Simulation summary

DFT-HSE06 predicts that tetragonal Co$_{2}$IrSi$_{3}$ [P4/mmm, #123] (same cell size and shape as Ru$_{2}$IrSi$_{3}$) has a computed band gap E$_{g}$ of 0.0 eV.